DFT results

Formula  Space group  Functional  Result
Sb3AsTa4O16  P2  DFT-PBE  As–neighbour distance averaged over the 2 closest atoms 1.834 Å; Sb–neighbour distance averaged over the 2 closest atoms 2.053 Å
K4Na2Al2As3P  Cm  DFT-PBE  As–neighbour distance averaged over the 2 closest atoms 2.561 Å; P–neighbour distance averaged over the 2 closest atoms 2.445 Å
Ca2As5P  Cm  DFT-r2SCAN  As–neighbour distance averaged over the 2 closest atoms 2.421 Å; P–neighbour distance averaged over the 2 closest atoms 2.322 Å
Cu4BiAs3S4  Pm  DFT-PBEsol  As–neighbour distance averaged over the 2 closest atoms 2.348 Å